DFT results

crystal	system	method	remark	BE(C 1s) relative to E_vac of the surface prior to adsorption (single-line experimental calibration) [eV]
dried amorphous SiO2, with strained, exposed Si and 1.4 free OH per nm²	C atom (bonded to 3 C and Ru; one of 3 alike) of intact adsorbed (2,4-dimethylpentadienyl)(ethylcyclopentadienyl)ruthenium, coverage 0.69 per nm²	r2SCAN ΔSCF on r2SCAN+rVV10 geometries	its lab check passed, but had no case like this; one small patch, and a learned potential made the glass; the surface is metastable, as it has a lower form	291.94